Compound & Method & Remark & Substitutional phosphorus energy relative to the most stable phosphorus state there [eV] & Relative energy of the substitutional P–vacancy pair on Rh sites, referenced to the most stable P state there [eV] & Energy penalty for P as an interstitial or interstitialcy relative to its most stable state there [eV] \\
\hline
P transport along the Σ7 symmetric tilt grain boundary of fcc Rh (boundary plane (321), tilt axis [-111]) & DFT (PBEsol) & the same calculation in r2SCAN missed its lab check & 0.00 & 0.81 & 0.01 \\